Computed values

We ran DFT (r2SCAN) on N-substituted O site at the (011) twin boundary of monoclinic-phase HfO2 (O-site substitution at 1.9 Å from the boundary plane, charge -1, 1.13 nm² per solute atom) (remark: not checked against measurements; no finite-size charge correction; the two grains differ in potential) and found that its segregation energy from a substitutional site in bulk HfO2 (negative if bound) is -0.33 eV.